First-principles data

Al3Ag (Pmmm) by PBEsol (remark: doubtful: two programs disagree under PBEsol) → Grüneisen constant γ at 300 K 2.307